Q: What does DFT (r2SCAN) give for Mn solute in Ti$_2$N [P4$_2$/mnm, tetragonal] (rich conditions defined by equilibrium with the elemental solids or by vacancy formation energies falling to zero, other intermetallic or compound phases disregarded) (remark: not checked against measurements)?
A: The activation energy for interstitial diffusion at equilibrium under Ti-rich conditions, referenced to the most stable site is 2.74 eV and the activation energy for interstitial diffusion at equilibrium under N-rich conditions, referenced to the most stable site is 4.95 eV.

Q: What does RPBE on r²SCAN geometries give for Al solute in MoSi$_2$ [I4/mmm, tetragonal] (rich conditions defined by equilibrium with the elemental solids or by vacancy formation energies falling to zero, other intermetallic or compound phases disregarded) (remark: not checked against measurements; may not be converged with the cell's size; this route is in doubt)?
A: The activation energy for interstitial diffusion at equilibrium under Mo-rich conditions, referenced to the most stable site is 6.40 eV and the activation energy for interstitial diffusion at equilibrium under Si-rich conditions, referenced to the most stable site is 5.71 eV.

Task: estimate the DFT (r2SCAN) result for Ge solute in TaSi$_2$ [P6$_2$22, hexagonal] (rich conditions defined by equilibrium with the elemental solids or by vacancy formation energies falling to zero, other intermetallic or compound phases disregarded) (remark: not checked against measurements).
Answer: activation energy for interstitial diffusion at equilibrium under Ta-rich conditions, referenced to the most stable site 5.81 eV and activation energy for interstitial diffusion at equilibrium under Si-rich conditions, referenced to the most stable site 5.12 eV

Q: What does DFT (r2SCAN) give for Au solute in TiN [Fm$\bar{3}$m, cubic] (rich conditions defined by equilibrium with the elemental solids or by vacancy formation energies falling to zero, other intermetallic or compound phases disregarded) (remark: not checked against measurements)?
A: The activation energy for interstitial diffusion at equilibrium under Ti-rich conditions, referenced to the most stable site is 8.39 eV and the activation energy for interstitial diffusion at equilibrium under N-rich conditions, referenced to the most stable site is 8.48 eV.